Task: estimate the RPBE//r2SCAN+rVV10 result for the reaction Li* + F* + Hacac(g) → Li vacancy + Li(acac)(g) + HF(g) at a top Li atom (originally bonded to 5 F) on LiF(100) (1.18 nm² cell) (remark: r2SCAN+rVV10 missed its lab check on which materials etch).
Answer: overall reaction energy per atom removed 2.59 eV